W(110)/wz-Al0.67Sc0.33N(0001)/W(110) heterostructure under short-circuit conditions, 8 cation planes thick, ordered alloy with zigzag chains of the rarer cation, bcc W strained to fit the film, abrupt single-domain model, with 1/3 N added for each outermost cation at its top interface, polarized away from the top interface; r2SCAN+rVV10 (remark: not checked against measurements; includes any change in the interface's reconstruction); energy change on adding nitrogen to the stoichiometric interface from N2 at 0 K, no correction applied -0.93 eV per N added